1. MnFe2Ni3(0 1 0) surface [Amm2, no. 38], 5.2 Å film: HISS total magnetic moment per atom 2.19 μB/atom
2. RuCo4Ni(1 1 0) surface [Amm2, no. 38], 6.4 Å film: CHGNet 0.3.0 (machine-learned potential) surface energy per unit area 1.78 J/m2